polar orthorhombic hafnium oxide [Pca21], defect pair of a vacant O site and Hf-site Zr, charge +1, spin 1/2, on the O site with 3 Hf at a mean 2.10 Å, about C1 symmetry, nucleus: O with 3 Hf at 2.05 to 2.14 Å, 3.2 Å from the atom with the most spin
functional: HSE06
remark: the electron may be partly the host's own
Np↑ − Np↓ in the atom's PAW sphere: 0.017 electrons

α-quartz SiO2(0001) with 9.7 geminal silanols per nm², surface O atom (bonded to H, and to S of the adsorbate; accepting an H bond from O, donating an H bond to O; 0.7 Å above the adsorbate-free surface's top heavy atom) beside reacted atomic S (turned into HOS (with OH from the slab, on Si)), coverage 0.70 per nm²
functional: r2SCAN+rVV10
remark: other products may be lower
O-H bond distance: 0.98 angstrom
O(surface)-S(adsorbate) bond distance: 1.68 angstrom
d(H···O) of the donated H-bond: 1.75 angstrom
H···A hydrogen-bond length (accepted from O): 1.71 angstrom

Ru(acac)2(CO)2* -> Ru(CH3C(O)CHC(CH2)O)(acac)(CO)2* + H* on Ru(10-15), Si precoverage 5.9 per nm², 1.69 nm² cell, acac: acetylacetonate
functional: RPBE//rev-vdW-DF2
remark: the clean surface was searched harder than the layer
difference in gas-referenced transition-state energy between the covered and clean surfaces (covered − clean): 0.83 eV

PtAl2 [Fm-3m], free-standing 2.29 nm thick (110) film, 11 atomic layers, 300 K, current along [001]
functional: PBEsol on rescaled r2SCAN geometries
remark: not checked against measurements
width-normalized ballistic conductance: 20.5 G₀/nm
ballistic Landauer conductance per cross-sectional area G/A: 0.691 ×10¹⁵ S/m²
per-area ballistic conductance ratio (G/A)/(G/A)_bulk: 0.749
ratio of electrical conductivity to that of the bulk for a common constant relaxation time: 0.531

rutile (titanium dioxide), Ti-site Ag, charge 0, spin 1/2, about D2h symmetry, nucleus: Ti with 6 O at 1.92 to 2.02 Å, 2.97 Å from the atom with the most spin, mean of 2 alike
functional: r2SCAN on HSE06 geometries
remark: not checked against measurements; this charge is never the stable one
CQ(⁴⁷Ti): -23.2 MHz

VSi2 (vanadium disilicide) [P6222], Si lattice sites left vacant at random, defect concentration 18% on the Si sublattice, 12.2 per 100 sites overall, FM starting configuration
functional: LDA on PBEsol geometries
remark: the lattice partly rebuilt itself on relaxing; a cell changed shape, which a film might not allow
average local moment magnitude: 0.00 μB
maximum absolute atomic magnetic moment: 0.01 μB

2H-molybdenum disulfide [P63/mmc], defect pair of a vacant S site and S-site C, 2H polytype, at the measured lattice, charge -1, Cs but nearly C3v symmetry, local vibrational mode: the highest of 3
functional: r2SCAN
harmonic vibrational frequency shift on substituting ¹³C for the defect's ¹²C: -26.9 cm^-1

1.4×10²¹ cm⁻³ Zn-doped GaAlAs2 (P-4m2 host, Ga-site dopant fraction 12.5%), ordered alloy, neutral dopants in a periodic supercell, undoped r2SCAN lattice parameters, without SOC
functional: r2SCAN
remark: not checked against measurements
εv − εF for the undoped host with a jellium background at matched hole concentration: 0.285 eV

Al3Ni2 [P-3m1], vacancy-mediated Bi diffusion, Al-site substitutional–vacancy pair, vacancy also on the Al site
functional: PBEsol on r2SCAN geometries
remark: not checked against measurements; the host rearranges differently round the pair and the lone vacancy; in the lowest pair an atom of Ni has filled the Al vacancy and left its own site empty
vacancy–solute binding energy, positive for attraction: 1.32 eV

amorphous In-Ga mixed oxide with a molar In-to-Ga ratio of 1:1, O atom (bonded to 3 In and 1 Ga; 2.48 Å from the defect) at interstitial H (charge -1; as H on metal; nearest metals Ga at 1.5 Å, In at 2.0 Å, In at 2.8 Å, Ga at 3.1 Å and In at 3.5 Å)
functional: r2SCAN
remark: such values missed their lab check; a learned potential made the glass; usually not the lowest form at this charge
electric quadrupole coupling constant C_Q of the O-17 nucleus: -2.52 MHz
quadrupole asymmetry parameter η: 0.85

wurtzite CdS (P63mc) with Br on 1.39% of the S sites (2.8×10²⁰ cm⁻³), periodic array of neutral dopants, at the undoped r2SCAN+rVV10 lattice, no spin-orbit coupling
functional: r2SCAN
remark: the same calculation in HSE06 missed its lab check
electron optical mass parallel to c for the rigid-band host at equal carrier concentration: 0.287 m_0
in-plane (⊥ c) electron optical mass for the rigid-band host at equal carrier concentration: 0.314 m_0

wurtzite AlN with Mg on 16.7% of the cation sites and Ti on 16.7% of the cation sites, (0001) film at 0% biaxial strain, one quasi-random Al32Mg8Ti8N48 cell, uniform polarization reversal through the layered hexagonal structure
functional: LDA
remark: not checked against measurements
polarization switching barrier: 214.0 meV per formula unit
energy difference between the reversed and initial states at fixed dopant positions: -1.8 meV per formula unit
half the switched polarization along c: 124.7 μC cm⁻²

hydrolysis of the Si–O bond in the SiO2 cluster model SiF3-OSi(OH)3 by H2O in aqueous solution, associative mechanism, in pure water, 4 extra water molecules treated explicitly
functional: ωB97M-V/SMD//B3LYP-D4
remark: this method missed its lab check
reactant complex (RC) electronic energy relative to infinitely separated reactants: -53.3 kJ/mol
Eel(INT1, adduct) − Eel(separated reactants): -71.9 kJ/mol
TS2 electronic energy (H transfer, vs. free reactants): -66.6 kJ/mol
electronic energy of the second intermediate (adduct) relative to the isolated reactants: -77.1 kJ/mol
electronic energy of TS3 (H transfer) relative to the separated reactants: -40.0 kJ/mol
IM3 adduct electronic energy (vs. free reactants): -49.0 kJ/mol

cubic lanthanum oxide [Ia-3], La-site Al, substitutional on Wyckoff letter d (multiplicity 24), surrounded by 6 oxygen atoms averaging 2.45 Å away
functional: HSE06
remark: the carriers may be the host's own; a charge may not be stable; a further charge may be stable
most positive stable charge state: 2 e

pristine (0001) facet of Co, ordered monolayer of the phosphonic acid C6H6F9O3P (R-PO(OH)2 → RPO3H* + ½ H2, R = 1H,1H,2H,2H-perfluorohexyl), grafting density 3.81 molecules/nm², 2 per simulation cell
functional: rev-vdW-DF2
remark: not checked against measurements; uncertain by about 0.2 μB
coating-induced spin moment change of the ferromagnetic slab: -0.1 μB per molecule

cubic yttrium oxide [Ia-3], Y-site Al, charge -1, spin 1/2, on the Y site with 6 O at a mean 2.28 Å, about C1 symmetry, nucleus: O with 4 Y at 2.21 to 2.28 Å, 4.14 Å from the atom with the most spin
functional: HSE06
¹⁷O principal hyperfine coupling constant (smallest in magnitude): -11.8 MHz
¹⁷O A-tensor eigenvalue of intermediate magnitude: -12.2 MHz
largest-magnitude principal value of the ¹⁷O hyperfine tensor: -20.9 MHz
core contribution to the ¹⁷O Fermi contact term: 1.76 MHz

ordered Hf0.5Zr0.5O2 [Pc], defect pair of Zr-site Y and Hf-site La, polar orthorhombic phase, Hf and Zr in alternate (001) planes, charge -1, spin 1/2, about C1 symmetry, nucleus: Y with 7 O at 2.16 to 2.37 Å, part of the defect, 6.97 Å from the atom with the most spin
functional: PBEsol on HSE06 geometries
remark: this charge is never the stable one; the defect's images may have set the spin's place
site spin magnetisation (Voronoi-cell integration): 0.000 electrons

gaseous Sn((CH3)3CNH)Cl
functional: ωB97X-D3(BJ)
μ_tot: 3.75 D

wurtzite aluminum nitride, defect pair of a vacant N site and Al-site Ca, charge +1, spin 1/2, about Cs symmetry, nucleus: Al with 3 N at 1.82 to 1.84 Å, 3.75 Å from the atom with the most spin
functional: r2SCAN on HSE06 geometries
remark: the isotropic part lacks core polarization
a_iso(²⁷Al): -4.68 MHz
²⁷Al dipolar hyperfine coupling b (A∥ = a_iso + 2b): 2.15 MHz

bare InP(110), O atom (in O3Ru; bonded to Ru, and to In of the surface) of reacted RuO4 (split into O3Ru (on In and P) and O (on In and P)), coverage 0.68 per nm²
functional: r2SCAN ΔSCF on r2SCAN+rVV10 geometries
remark: not checked against measurements; other products may be lower
initial-state contribution to the O 1s core-level shift relative to O bonded to Ru in gas-phase RuO4: -1.52 eV

Ge adatom on bare GaAs(110)
functional: HSE06+D3(BJ)//r2SCAN+rVV10
remark: not checked against measurements
E_ads (vs. isolated atom, negative = bound): -2.703 eV

monoclinic ZrO2 [P21/c], Cl on O's site next to Sr on Zr's site, charge +3, on the O site with 3 Zr at 2.05 to 2.16 Å, atom: Sr with 7 O at 2.24 to 2.82 Å and 1 Cl at 3.09 Å, part of the defect
functional: PBEsol ΔSCF on r2SCAN geometries
remark: such values missed their lab check, which had only other elements
Sr 3d binding energy minus that of strontium substituting for zirconium in charge state -2: 2.26 eV

RuSi (ruthenium monosilicide) [Pm-3m], free-standing (100) slab, 3.06 nm thick,, 21 atomic planes, both outermost planes Si, [010] transport at 300 K, from projections onto atom-centered spheres
functional: r2SCAN
relative surface-state contribution to the ballistic conductance (states with over 75% weight within 5 Å of the surface): 42 %

a-LaAlO3, reaction Al-O + CH3OH → Al-OCH3 + H-O of one molecule with one Al-O bond, attack on Al in one AlO4 unit, breaking a representative 1.81 Å bond to O with 2 Al and 2 La neighbors at 94°, 97° and 158° to that bond
functional: PBE0-D3(BJ) on r2SCAN+rVV10 geometries
remark: a learned potential made the glass
computed band gap Eg at Γ of the pristine host (no molecule present): 6.00 eV
computed band gap Eg of the simulation cell (Γ point, pre-reactive complex): 6.12 eV

Si(110), with one H on each top Si atom, then modified (added HCl: 2.4 per nm²), recoil ejection of Cl from the surface, kick along the outward normal to the Cl atom, which has 1 Cl-Si bond to the surface and lies 1.01 Å below the highest atom, 1.25 nm² cell at 0 K, one trajectory after a recoil of 9.322 eV
functional: r2SCAN molecular dynamics
normal component of the Cl kinetic energy after 7.6 fs: 9.08 eV
normal component of the Cl kinetic energy after 15.4 fs: 8.33 eV
normal component of the Cl kinetic energy after 22.2 fs: 7.43 eV
normal component of the Cl kinetic energy after 30.88 fs: 6.21 eV
normal component of the Cl kinetic energy after 40.28 fs: 5.00 eV
normal component of the Cl kinetic energy after 50.56 fs: 3.93 eV

gas-phase ligand exchange between ScH2Br and SiH4 to form ScH3 and SiH3Br
functional: ωB97X-D3(BJ)
Sc-H distance (new bond, first product): 1.82 angstrom
first-product Mayer bond order for the newly created Sc–H bond: 0.96
q_Hirshfeld(Sc) in product 1: 0.73 e
length of the newly formed Si–Br bond in the second product: 2.21 angstrom
MBO of the newly formed Si–Br bond in product 2: 1.13
partial atomic charge of silicon in the second product (Hirshfeld method): 0.31 e

a-Al2O3 on a-SiO2, O atom (bonded to 1 Si at 1.63 Å and 2 Al at 1.84 to 2.15 Å; 2.7 Å from the defect's centre; 0.3 Å into the amorphous SiO2 from the interface) at an O vacancy with added 2 H (charge 0; 1.3 Å into the amorphous Al2O3 from the interface) in a stack
functional: PBEsol ΔSCF on HSE06 geometries
remark: atoms' shifts narrowly missed their lab check; one small model of the interface; includes this model's interface dipole
EB − ⟨EB⟩ for O 1s (average taken inside the amorphous Al2O3 without the defect): 0.02 eV
ΔE_init(O 1s) relative to the mean binding energy inside defect-free a-Al2O3: -0.03 eV
final-state contribution to the O 1s core-level shift relative to the mean line inside defect-free amorphous Al2O3: 0.05 eV

added Ni atom in a-HfSiO4, EF = Eg/2 above the VBM
functional: r2SCAN
remark: not checked against measurements; a learned potential made the glass
thermodynamically stable charge state: 1 e

HF-induced Ge–N bond rupture in the oxidized germanium nitride surface model GeF3-NH2 under aqueous conditions, microsolvated by 3 extra waters, 1 mol/L etchant, associative route, not the most favorable path found
functional: PBE0-D3(BJ)/SMD//B3LYP-D4
remark: this method missed its lab check
overall free-energy barrier ΔG‡ (25 °C, largest climb from the reactants or any earlier minimum): 90.4 kJ/mol

alpha-alumina, Al-site Mo, charge +2, spin 1/2, about C1 symmetry, nucleus: Al with 6 O at 1.85 to 1.98 Å, 3.57 Å from the atom with the most spin
functional: HSE06
remark: the isotropic part lacks core polarization
a_iso(²⁷Al): 7.62 MHz
²⁷Al dipolar hyperfine coupling b (A∥ = a_iso + 2b): 1.01 MHz

reaction Al(hfac)I* → AlI* + hfac* on Al/Cu-terminated θ-CuAl2(101), hfac: hexafluoroacetylacetonate
functional: optB88-vdW//rev-vdW-DF2
remark: this method puts whole depositions too far uphill; the surface itself rearranges
surface reaction energy ΔE, each adsorbate in its own cell: 0.90 eV

amorphous In-Zn mixed oxide with a molar In-to-Zn ratio of 2:1, O atom (neighbours Zn at 2.03 Å (which has 4 O), Zn at 2.08 Å (4 O), In at 2.09 Å (5 O), In at 2.17 Å (5 O); 3.36 Å from the defect) at an O vacancy (charge +2; the missing O was bonded to 3 In; nearest metals In at 2.0 Å, In at 2.3 Å, Zn at 3.3 Å, In at 3.3 Å and In at 3.6 Å), broadening = 1 eV, energy calibrated to expt. ZnO peak
functional: LAK with a full core hole on r2SCAN geometries
remark: such values missed their lab check; a learned potential made the glass; the structure isn't a minimum in HSE06; includes a lasting rearrangement of the glass
oxygen K-edge photoabsorption onset (defined by σ reaching 0.25 Mb): 531.25 eV
centre of gravity of the oxygen K-edge X-ray absorption spectrum over 528–548 eV: 538.41 eV
O K-edge XANES peak energy (peak 1 of 5): 533.1 eV
absorption peak position E_peak at the O K edge (peak 2 of 5): 536.3 eV
position of the 3rd of 5 oxygen K-edge X-ray absorption peaks: 538.4 eV
location of the 4th of 5 maxima in the O K-edge absorption cross-section: 542.9 eV